DFT results

crystal  symmetry  case  method  remark  result
[Bi(HSO4)(H2O)7]2+ (solvent: water)  -  dodecahedral, singlet, ligand bound by 1 sulfuryl O, protonated at sulfuryl O; ligand, in any protonation state: sulfate  B3LYP-D4/C-PCM with no outer waters  -  bond length r(O-H) at the H bearing the most positive charge 0.973 Å; zero-point vibrational energy 524.7 kJ/mol; coordination number of Bi 8
4H-SiC  P63mc  S on C's site next to interstitial H, in its lowest form at each charge  DFT-HSE06  not checked against measurements  lowest eigenvalue of the elastic dipole tensor in charge state +1, with the Fermi level at the VBM (positive for lattice expansion) 15.5 eV; second-largest principal value of the elastic dipole tensor Pij at q = +1 with the Fermi level at the valence band edge (positive sign for expansion) 18.4 eV; largest elastic dipole eigenvalue at charge +1, Fermi energy at the valence-band maximum (positive if the lattice expands) 19.1 eV
Ru(C2H4)F4* → RuF4* + C2H4* on Al/Ru-terminated RuAl(110)  -  -  RPBE//rev-vdW-DF2  only an estimate, as no saddle converged  transition-state energy relative to the adsorbed reactant 0.55 eV
ferroelectric LiO3Ta  -  Au-on-Ta substitution (Au_Ta)  DD-RSH-CAM  -  shortest Au–O separation, defect charge +1 1.92 Å; off-center distance of the Au dopant, charge state +1 0.16 Å; shortest Au–O separation, defect charge 0 1.96 Å; off-center distance of the Au dopant, charge state 0 0.10 Å; shortest Au–O separation, defect charge -1 1.97 Å; off-center distance of the Au dopant, charge state -1 0.09 Å
Cd single atom + V_Se(top) in free-standing InSe monolayer  -  -  RPBE on r2SCAN+rVV10 geometries  not checked against measurements  Ea for penetration of the sheet from above, from the landing site 1.50 eV; Eb(bottom→top) through the sheet, referenced to the landing site 1.42 eV
hydroxylated (111) surface of bixbyite-type In2O3 with a bridging OH coverage of 3.4 nm⁻²  -  reacted hexafluoroacetylacetone (enol) (split into C5HF6O2 (on In) and H (on O)), surface concentration Γ = 0.56 nm⁻²  r2SCAN on r2SCAN+rVV10 geometries  other products may be lower  ΔE_vac (adsorbate-covered minus adsorbate-free surface) 0.29 eV
Si vacancy with added 2 H near the interface of HfO2/SiO2 on Si(001)  -  top interface SiO2/Si(001), no. 1, 3.0 Å on the Si side  DFT-HSE06  one site in one model  total spin magnetisation in charge state -1 1 μ_B; largest Hirshfeld atomic magnetic moment, on Si, in charge state -1 0.28 μ_B
the reaction Ni(CH2CHCH2)(Cp)* → Ni(CH2CHCH)(Cp)* + H* on Ni-terminated δ-Ni2Si(100) (axes b < a < c) precovered with 22.9 Ni per nm²  -  1.05 nm² cell  rev-vdW-DF2  this method missed its lab check on clean surfaces' barriers; an adsorbate's ring lies on the surface, and has nearly left its metal; an adsorbed state may be short-lived; the barrier may be too high, as the path starts above the reactants' lowest state; the program warned about an electronic state  transition-state energy relative to the adsorbed reactant 0.41 eV